DFT results

Q: What does DD-PBE0 on HSE06 geometries give for the Mn$_{Ga}$–Cd$_{Ga}$ pair in wurtzite GaN (charge 0, spin 3/2, about Cs symmetry, nucleus: Ga with 4 N at 1.93 to 2.00 Å, 3.17 Å from the atom with the most spin)?
A: The ⁶⁹Ga quadrupolar coupling constant C$_{Q}$ is 17.0 MHz and the net spin within the atom's Voronoi cell is 0.005 electrons.